Calculated properties

bare Rh(111), ordered monolayer of the phosphonic acid C4H11O3P (R-PO(OH)2 → RPO3* + H2, R = butyl), 4.02 molecules per nm², 1 per cell / r2SCAN+rVV10 on rev-vdW-DF2 geometries (remark: this kind of calculation missed its lab check; such changes were mostly too negative) / ΔΦ: -0.86 eV
bare Pd(111), ordered monolayer of the amine C12H27N (R-NH2 → RNH2*, R = dodecyl), 3.81 molecules per nm², 1 per cell / BEEF-vdW on rev-vdW-DF2 geometries (remark: this kind of calculation missed its lab check; r2SCAN+rVV10's magnetism here may be an artefact; such changes were mostly too negative) / ΔΦ: -2.65 eV
clean Cu(110), ordered monolayer of the thiol C4H10S (R-SH → RS* + ½ H2, R = butyl), surface density 5.58 molecules per nm², 1 in each cell / optB88-vdW on rev-vdW-DF2 geometries (remark: this kind of calculation missed its lab check; without the metal adatoms that real thiolates bind; such changes were mostly too negative; noisy by about 0.05 eV; a thicker slab binds a little more weakly) / ΔΦ: -0.68 eV
bare RuO2(110), ordered monolayer of the carboxylic acid C5H10O2 (R-COOH → RCOO* + H*, R = butyl, H* on a surface anion), 3.4 molecules per nm², 2 per cell / optB88-vdW on rev-vdW-DF2 geometries (remark: this kind of calculation missed its lab check; r2SCAN+rVV10's magnetism here may be an artefact; such changes were mostly too negative; noisy by about 0.05 eV; without spin, though the layer may be magnetic) / ΔΦ: -0.75 eV
clean AlN(101̄0), ordered monolayer of the carboxylic acid C13H23F3O2 (R-COOH → RCOO* + H*, R = 12,12,12-trifluorododecyl, H* on a surface anion), surface density 2.59 molecules per nm², 2 in each cell / BEEF-vdW on rev-vdW-DF2 geometries (remark: this kind of calculation missed its lab check; such changes were mostly too negative) / WF shift vs. uncoated substrate (flat-band vacuum-level step): -0.99 eV
clean Al(111), ordered monolayer of the thiol C8H18S (R-SH → RS* + ½ H2, R = octyl), surface density 4.15 molecules per nm², 2 in each cell / BEEF-vdW on rev-vdW-DF2 geometries (remark: this kind of calculation missed its lab check; such changes were mostly too negative; a thicker slab binds a little more weakly) / ΔΦ: -0.82 eV
bare Ni(111), ordered monolayer of the phosphonic acid C7H9O3P (R-PO(OH)2 → RPO3H* + ½ H2, R = benzyl), 3.21 molecules per nm², 1 per cell / optB88-vdW on rev-vdW-DF2 geometries (remark: this kind of calculation missed its lab check; such changes were mostly too negative; noisy by about 0.05 eV) / ΔΦ: -1.45 eV
bare rutile SnO2(110), ordered monolayer of the amine C18H39N (R-NH2 → RNH2*, R = octadecyl), 2.33 molecules per nm², 1 per cell / r2SCAN+rVV10 on rev-vdW-DF2 geometries (remark: this kind of calculation missed its lab check; sensitive to the slab's thickness; such changes were mostly too negative) / WF shift vs. uncoated substrate (flat-band vacuum-level step): -2.24 eV